CO on the (0001) face of low-quartz SiO₂ bearing 9.7 geminal silanol groups per nm², adsorbed without dissociation, 0.70/nm² by RPA@PBEsol//r2SCAN+rVV10 (remark: the same calculation in CCSD(T)-corrected RPA+rSE missed its lab check) → electronic adsorption energy ΔE_ads, exothermic negative -0.09 eV